First-principles data

HSE06 gives C on Ga's site in Ga7AlAs8 (F-43m) (an ordered alloy, on the 4a site with 4 As neighbours at a mean 2.46 Å) (remark: spin-orbit coupling matters here, and is left out; a charge may not be stable; this method missed its lab check) a (+/0) CTL above the VBM of 1.16 eV, a (+/0) CTL below the CBM of 0.32 eV, a (0/−) CTL above the VBM of 1.35 eV and a (0/−) CTL below the CBM of 0.14 eV. HSE06 on r²SCAN+rVV10 geometries gives Mg-doped monoclinic Hf₀.₂₅Zr₀.₇₅O₂ (P21/c) with Mg on 3.12% of cation sites and charge-compensating vacancies on 1.56% of O sites (stress-free, Zr₂₄Hf₇MgO₆₃ SQS supercell, one configuration) (remark: not checked against measurements) a calculated band gap (counting any defect levels) of 5.29 eV. r2SCAN gives beryllium at the Σ5 (310)[001] symmetric tilt grain boundary in fcc copper (preferred interstitial site, areal solute density 1/0.81 nm⁻²) (remark: this method missed its lab check) an impurity segregation energy with respect to the substitutional position in bulk Cu (negative = attractive) of -0.51 eV. r2SCAN gives bromine trapped by the cobalt vacancy in cubic cobalt monoaluminide (CoAl) (#221) (remark: not checked against measurements; run without spin, though r2SCAN would give the crystal moments; the small cell strains the interstitial, raising its energy) a log10 of the vacancy concentration per host atom required to trap 50% of the Br at 100 °C of -72.9, a log10 of the vacancy concentration per host atom required to trap 50% of the Br at 400 °C of -40.4 and a log10 of the vacancy concentration per host atom required to trap 50% of the Br at 800 °C of -25.4. r²SCAN molecular dynamics gives the recoil ejection of O from the surface of clean Al(100) + 0.8 O/nm² (T = 0 K, cell area A = 1.27 nm², E_recoil = 9.129 eV, outward and ⊥ surface, outermost O bound to 3 substrate Al atoms, single trajectory) a peak retarding force on the recoiling oxygen atom of 4.88 eV/Å, an O rise at F_max of 0.98 angstrom, a polar ejection angle θ as the O clears the surface of 15 deg, a kinetic energy of O parallel to the surface at the moment of escape of 0.06 eV, a substrate kinetic energy as the oxygen atom escapes from the surface of 0.38 eV and a maximum slab-atom displacement d_max as the O clears the surface of 0.68 angstrom. r2SCAN gives cubic potassium tantalum oxide (KTaO₃) (#221) (cubic perovskite, uniaxial tension along [111], lateral stresses relaxed) (remark: run without spin, though a magnetic state lies lower at the highest stress; past the first instability in r2SCAN) a deformation energy ΔE at 30% strain in tension of 766.3 meV/atom, a deformation energy ΔE at 32.5% strain in tension of 880.9 meV/atom, a deformation energy ΔE at 35% strain in tension of 1000.2 meV/atom, a deformation energy ΔE at 37.5% strain in tension of 1123.7 meV/atom, a deformation energy ΔE at 40% strain in tension of 1250.7 meV/atom and a deformation energy ΔE at 42.5% strain in tension of 1380.4 meV/atom. HSE06 predicts that a Be atom occupying an Al lattice site in corundum (aluminium oxide) (charge 0, spin 1/2, about C1 symmetry, nucleus: O with 4 Al at 1.87 to 2.03 Å, 2.46 Å from the atom with the most spin) has an isotropic part of the ¹⁷O hyperfine tensor of -20.0 MHz, an A_dip(¹⁷O) (A∥ = A_iso + 2A_dip) of -22.8 MHz, a ¹⁷O CQ of -0.97 MHz, an EFG asymmetry (Vxx − Vyy)/Vzz of 0.82, a net unpaired spin inside the atomic Voronoi polyhedron of 0.130 electrons and an integrated s spin density inside the atomic PAW sphere of 0.003 electrons. HSE06 predicts that C on Si's site next to C on Si's site in 3C-SiC (F-43m) (in its lowest form at each charge) (remark: the pair may not be bound; a charge isn't stable at this strain; not checked against measurements) has a CTL (+1/0) referenced to the valence band edge, cell volume changed hydrostatically by -1.5% of 0.126 eV and an ε(+1/0) − E_VBM at -2% (001) biaxial strain, lowest-energy orientation of -0.001 eV.